First-principles data

| Compound | Symmetry | Case | Theory | Compression modulus [GPa] |
|---|---|---|---|---|
| L12 Pt3Al | - | on the lattice of Pt3Ga | MACE-MPA-0 (machine-learned potential) | 213 |
| CsCl-type FeRh | - | - | MACE-MPA-0 (machine-learned potential) | 198 |
| YGe2TaO8 | I-4m2 | - | MACE-MPA-0 (machine-learned potential) | 186 |
| HfWMo2N4 | P3m1 | - | MACE-MPA-0 (machine-learned potential) | 341 |